DFT results

We ran HSE06@PBE on LiSrAlF6 (space group P312) and found that its computed direct gap E_g,dir is 9.816 eV. Experimentally, LiSrAlF6 (P-31c) has an optical gap of 10.4 eV (optical absorption edge). When Cs₃YBr₆ (cesium yttrium bromide) (space group Fm3̄m) (pressurized to 1.5 GPa) is calculated with DFT-LDA, the computed direct gap E_g,dir is 4.110 eV. When rock salt PbTe ((111) plane strained biaxially by +2.4%) is calculated with HSE, the computed direct gap E_g,dir is 0.978 eV. In the lab, unstrained PbTe (rocksalt, Fm-3m) shows a smallest direct gap of 0.32 eV (300 K). We ran DFT-LDA on LiMgAlF₆ (lithium magnesium aluminum fluoride) (space group P3̄1c) and found that its computed direct gap E_g,dir is 7.262 eV. We ran HSE06+D3(BJ) on 2H delafossite AlCuO₂ and found that its computed direct gap E_g,dir is 4.038 eV. When Ge2HfSiN4O2 (space group P1) (+2% uniaxial strain along [010]) is calculated with HSE06@PBE, the computed direct gap E_g,dir is 4.118 eV. When As₂Ba₂O₅ (space group P2₁/c) is calculated with MS2, the computed direct gap E_g,dir is 3.311 eV. We ran GGA-PBEsol on ordered Mg₀.₆Cd₀.₄O (space group R3̄m) (in the Mg₃Zn₂O₅ lattice) and found that its computed direct gap E_g,dir is 2.449 eV.